Simulation summary

[r²SCAN] Mg₂AgZnGa [P2₁/m]: formation energy = -0.12 eV/atom
[r²SCAN] Ti₆RuAl [C2/m]: Al quadrupolar coupling constant CQ (absolute value) = 1.78 MHz, highest-frequency Al NQR line = 0.472 MHz
[r2SCAN+rVV10] Sr3CeTh2P6 [C2/m]: electron effective mass along a direction 6° from the reciprocal axis c* = 24 mₑ, effective electron mass in the b direction = 27 mₑ, electron effective mass at 6° from the a axis = 31 mₑ
[r²SCAN] Sc₆Mg₅In [Cmmm]: logarithmic volume derivative of the magnetic moment = 1.66, K = 55.1 GPa
[HSE06] C₁₅H₁₆N₄O [P-1]: calculated E_gap = 4.06 eV
[r²SCAN] Ta₃GeN [Cmcm]: formation energy = -0.70 eV/atom
[r²SCAN] ScZrGe₄ [Amm2]: free-carrier plasma frequency = 4.21 eV, root-mean-square Fermi velocity = 6.83 ×10⁵ m/s, bulk resistivity × electron mean free path = 20.4 ×10⁻¹⁶ Ω m², minimum unscreened plasma frequency = 2.72 eV, largest principal plasma frequency = 4.99 eV, figure of merit ρλ along the optimal transport axis = 15.4 ×10⁻¹⁶ Ω m²
[r²SCAN] Y2Pd4ZnAl3 [P-4m2]: mean Bader effective charge QB of Y = 1.78 e, mean Bader effective charge QB of Pd = -2.02 e, mean Bader effective charge QB of Zn = 0.05 e, mean Bader effective charge QB of Al = 1.49 e
[r²SCAN] Fe₅Zn₄ [I4/mmm]: electronic DOS at the Fermi energy = 0.55 per eV per atom
[r2SCAN+U] NiMoO(PO₄)₂ [Pnma]: average Bader volume per Ni atom = 9.0 Å3, average Bader volume per Mo atom = 8.7 Å3, average Bader volume per P atom = 2.8 Å3, average Bader volume per O atom = 15.9 Å3
[r2SCAN+rVV10] Fr₂BrCl₇ [I4/mmm]: mean Bader effective charge QB of Fr = 0.90 e, mean Bader effective charge QB of Br = 0.67 e, mean Bader effective charge QB of Cl = -0.35 e
[r2SCAN+rVV10] GdICl2 [C2/m]: mean Bader effective charge QB of Gd = 2.03 e, mean Bader effective charge QB of I = -0.61 e, mean Bader effective charge QB of Cl = -0.71 e